Computed values

With r2SCAN+rVV10 on rescaled rev-vdW-DF2 geometries, we obtain for a layer of atomic H on stepped Rh(211) (H areal density 15.5 atoms nm⁻²) (remark: the same calculation in rev-vdW-DF2 missed its lab check on pure metals; the slab may have a lower magnetic state) a mean E_ads(H) per atom, ref. ½ H2(g), exothermic < 0 of -0.57 eV. Calculations on a layer of atomic H on the Mo/Si-terminated tetragonal MoSi2(110) surface (H areal density 9.3 atoms nm⁻²) with BEEF-vdW on rescaled rev-vdW-DF2 geometries (remark: the same calculation in rev-vdW-DF2 missed its lab check on pure metals; metastable, as a structure with two adatoms bonded lies lower) yield a mean E_ads(H) per atom, ref. ½ H2(g), exothermic < 0 of -0.13 eV. With RPBE on rescaled rev-vdW-DF2 geometries, we obtain for Ru(10-11) covered with a layer of atomic H (H areal density 10.6 atoms nm⁻²) (remark: the same calculation in rev-vdW-DF2 missed its lab check on pure metals) a mean E_ads(H) per atom, ref. ½ H2(g), exothermic < 0 of -0.46 eV.